Simulation summary

compound & space group & method & V/N [Å3/atom] \\
\hline
monoclinic BiTi2O5 & C2/m, #12 & r2SCAN+U+rVV10 & 13.0 \\
monoclinic Pt2O2(SeO3) & P21/m, #11 & r2SCAN+rVV10 & 12.7 \\
Zr3Se5 & R-3m & r2SCAN+rVV10 & 24.6 \\
KV2Te2 & I4/mmm & r2SCAN+rVV10 & 25.5 \\